Calculated properties

formula	space group	theory	result
SmP₅O₁₄	P2₁/c	DFT-r2SCAN	NN P–O separation 1.46 Å; NN Sm–O separation 2.37 Å
LiVIrGa	F-43m	DFT-HSE06	theoretical lowest direct bandgap 1.19 eV; theoretical E_gap with SO coupling 0.79 eV; theoretical smallest direct gap including spin–orbit coupling (SOC) 1.00 eV
Ca₄AsI₅	C2/m	r²SCAN+rVV10	formation energy from the elements -1.8 eV per atom
Ba₈AuZn₂	C2/m	DFT-r2SCAN	mean atomic volume 44 Å³/atom
CeSmHo₂N₄	P2/m	DFT-r2SCAN	mean atomic volume 15 Å³/atom
SrNi₂Ti₂O₇	Fmm2	r²SCAN+U	principal EFG component V_zz at the Sr site -2.53 ×10²¹ V/m²; η of the EFG at Sr 0.26; size of the Sr NMR quadrupolar coupling C_Q 18.7 MHz; highest nuclear quadrupole resonance frequency of strontium 3.09 MHz; principal EFG component V_zz at the Ni site 3.06 ×10²¹ V/m²; η of the EFG at Ni 0.01
Li₃DyEr₂Te₆	C2/m	r²SCAN+rVV10	hole effective mass m_h* normal to the (001) plane 0.42 mₑ; hole effective mass along b 0.72 mₑ; hole eff. mass (a direction) 0.73 mₑ
K₃Bi₂ScS₆	C2/m	r²SCAN+rVV10	a-axis electron effective mass 0.41 mₑ; m_e* along b 0.42 mₑ; m_e* (⊥ ab) 23 mₑ